formula & symmetry & method & remark & bulk modulus [GPa] & experiment \\
\hline
SrCaY4O8 & F-43m & DFT (PBEsol) & - & 119 & - \\
Mg2CdZnO4 & Cmmm & DFT (PBEsol) & - & 162 & - \\
AlGaBi2O8 & Immm & vdW-DF3-opt2 & - & 168 & - \\
Fe5Co3B8 & Cm & PET-OMat-S (machine-learned potential) & - & 270 & - \\
BiLa$_{3}$O$_{3}$ & C2/m & MACE-MPA-0 (machine-learned potential) & - & 73 & - \\
Ga$_{2}$NiV & P4/mmm & DFT (PBEsol) & - & 173 & - \\
Zr$_{6}$B$_{2}$CS$_{3}$ & C2/m & DFT (PBEsol) & - & 157 & - \\
TaMo3Se8 & Pm & rVV10 & - & 50 & - \\
NbTiZrSb & I4/mmm & PET-OMat-S (machine-learned potential) & - & 118 & - \\
Mo$_{2}$V & Cmcm & PET-MAD-S 1.6 (machine-learned potential) & - & 186 & - \\
NbMnZn$_{2}$O$_{6}$ & P1 & hybrid DFT (HSE06) & - & 165 & - \\
Al$_{4}$CuIr$_{5}$ & P4/mmm & SevenNet-0 (machine-learned potential) & - & 255 & - \\
GaTa$_{4}$Te$_{3}$SeS$_{4}$ & R3m & PET-MAD-S 1.6 (machine-learned potential) & - & 54 & - \\
TiSnGe2O8 & Immm & SevenNet-0+D3(BJ) (machine-learned potential) & - & 198 & - \\
Y4Ga2N & I4/mmm & PET-OMat-S (machine-learned potential) & - & 72 & - \\
Ga$_{3}$PdIr$_{2}$ & P4/mmm & DFT (PBEsol) & - & 208 & - \\
Nb$_{3}$MgO$_{8}$ & Cm & DFT (PBEsol) & - & 151 & - \\
GaInHf$_{6}$N & F$\bar{4}$3m & DFT (PBEsol) & - & 140 & - \\
Ga$_{4}$InN$_{4}$Sb & Imm2 & PET-OMat-S (machine-learned potential) & - & 106 & - \\
GaTi$_{3}$Zr$_{3}$Sb$_{2}$ & P$\bar{6}$2m & MACE-MPA-0 (machine-learned potential) & - & 118 & - \\
GaCuMn & P6$_{3}$/mmc & SevenNet-0 (machine-learned potential) & - & 84 & - \\
La$_{2}$Sr$_{2}$O$_{5}$ & Cmce & DFT (PBEsol) & - & 111 & - \\
In$_{5}$GaP$_{3}$Sb$_{3}$ & Pmm2 & PET-MAD-S 1.6 (machine-learned potential) & - & 53 & - \\
AgAu$_{2}$Y$_{3}$Mg$_{3}$ & P$\bar{6}$2m & MACE-MPA-0 (machine-learned potential) & - & 63 & - \\
ReRbKBr$_{6}$ & F$\bar{4}$3m & PET-OMat-S (machine-learned potential) & not the ground state & 9 & - \\
In$_{8}$Mg$_{3}$Sr$_{3}$ & Immm & PET-OMat-S (machine-learned potential) & - & 35 & - \\
Al$_{5}$NP$_{4}$ & Imm2 & GFN1-xTB (tight binding) & - & 72 & - \\
Bi$_{2}$Li$_{3}$Na$_{2}$Cs & P3m1 & DFT (r2SCAN) & - & 14 & - \\
Al$_{3}$Sb$_{2}$As & Cmcm & MACE-MPA-0 (machine-learned potential) & - & 57 & - \\
rhombohedral antimony & - & DFT (PBEsol) & - & 42 & bulk modulus = 39.7 GPa \\
Co3NiCu3 & Imm2 & PET-OMat-S (machine-learned potential) & - & 170 & - \\
NaLiMgZrSe4 & P2/m & DFT (r2SCAN) & - & 46 & - \\